Computed values

Compound, Space group, Theory, Colour CIELAB (L*), Colour CIELAB (a*), Colour CIELAB (b*), Colour CIELAB (C*)
Y3Au2Zn2Si4 (yttrium gold zinc silicide), #71, r2SCAN meta-GGA, 75, 0.00, 1, 1